compound	system	method	remark	result
1L WSe2 covered by amorphous HfO2	Se atom (bonded to 1 O at 1.72 Å and 3 W at 2.49 to 2.54 Å; 1.7 Å from the defect's centre; 1.4 Å into the monolayer WSe2 from the interface) at an O dangling bond (backed by one Hf) (charge +1; 0.3 Å into the amorphous HfO2 from the interface) in a stack	r²SCAN ΔSCF on HSE06+D3(BJ) geometries	atoms' shifts narrowly missed their lab check; one small model of the interface; includes a wider rearrangement of the stack; atoms move off their sites	chemical shift of the Se 3d line relative to its mean in defect-free monolayer WSe2 1.99 eV
(CH3)3CNH2 adsorbed on Ir(111) precovered with 7.8 CO per nm²	1.03 nm² cell	optB88-vdW//rev-vdW-DF2	the same calculation in rev-vdW-DF2 missed its lab check on clean surfaces; the layer rearranges into a higher form than its reference, and a lower one may exist	adsorption energy E_ads (negative = bound) -0.94 eV; change in adsorbate binding energy from the clean surface (positive = weakened, negative = strengthened) 0.68 eV
reaction Ti(CH3)2(Cp)* → Ti(CH3)2* + (Cp)* on Si/Ti-terminated Ti5Si3(0001)	-	rev-vdW-DF2	this method puts whole depositions too far uphill; the program warned about an electronic state	surface reaction energy ΔE, each adsorbate in its own cell -0.10 eV
one F atom replacing one O atom in a-InGaZnO4	at an O site originally bonded to Zn at 1.92 Å, Zn at 1.95 Å, In at 2.09 Å, Zn at 2.22 Å	r²SCAN	a learned potential made the glass; not checked against measurements; one site in one model	Fermi level, counted upwards from the conduction band minimum, at which the ion takes two electrons and parts into a neutral O vacancy and a distant ion (charge +1) 0.67 eV
SiMe3(NMe2) adsorbed on bare rutile GeO2(110)	coverage 0.93 per nm², intact	RPBE-D3//r²SCAN+rVV10	not checked against measurements; depends on the slab's thickness; at best metastable, as a reacted form is lower in r2SCAN+rVV10	adsorption energy (negative if bound) -0.93 eV
gas-phase dissociative ionization e⁻ + MnEt(CO)4 → Mn(CO)4⁺ + C2H5 + 2 e⁻	-	B2GP-PLYP-D3(BJ)//ωB97X-D3(BJ)	not checked against measurements; a ground state's spin is unsure	thermochemical onset at 0 K 10.97 eV
baddeleyite (zirconium dioxide)	hafnium–titanium complex (Hf_Zr–Ti_Zr), charge -2, spin 1, about C1 symmetry, nucleus: Ti with 7 O at 2.15 to 2.34 Å, part of the defect and with the most spin	HSE06	transition-metal guests' couplings missed their lab check; the orbital term is left out, and may be large	dipolar hyperfine constant T for ⁴⁷Ti (A∥ = a_iso + 2T) -2.89 MHz
amorphous InGaZnO_x (In/Ga/Zn molar ratio 2/3/1)	O atom (bonded to 2 In and 1 Ga; to 3 In and 1 Ga without the defect; 2.91 Å from the defect) at interstitial H (charge +1; as a hydroxyl; nearest metals Ga at 2.6 Å, Zn at 2.6 Å, In at 2.7 Å, In at 2.7 Å and In at 2.7 Å)	HSE06 on r²SCAN geometries	such values missed their lab check; a learned potential made the glass; the structure isn't a minimum in HSE06; includes a lasting rearrangement of the glass	¹⁷O NMR quadrupolar coupling parameter C_Q 3.68 MHz
adsorbate-free W(110)	C atom (in C5H4; bonded to 2 C, and to 2 W of the surface) of the adsorbed product of the step C5H5* → C5H4* + H* (earlier: Cp is adsorbed alone), coverage 0.88 per nm²	r²SCAN on r²SCAN+rVV10 geometries	the product may have lower forms	initial-state Bader charge of C (no core hole) -0.34 e; Bader charge of C with the core hole (hole charge included) -1.18 e; adsorbate Bader electron gain in the core-hole state (overstates charge transfer) 0.86
V at the Σ5 symmetric tilt grain boundary on the (210) plane with [001] tilt axis in fcc Cu	one solute atom per 0.86 nm²	PBEsol	only its sign in r2SCAN was checked against measurements	solute-induced change in the work of separation per solute atom in the Rice-Wang model, solute staying where cleavage leaves it (negative = embrittling) 0.65 eV
one Ti atom on free-standing pristine monolayer h-BN, at 6% biaxial tension	-	HSE06+rVV10 on r²SCAN+rVV10 geometries	not checked against measurements; assumes that the spin changes freely	energy barrier for passing through the monolayer from the landing site 3.08 eV
one HF molecule on free-standing graphene with a trivacancy	-	RPBE-D3(0) on r²SCAN+rVV10 geometries	r2SCAN+rVV10 missed its lab check on the few such cases measured; the molecule can also react with the sheet	ΔE_ads in the physisorption well (negative when bound) -0.197 eV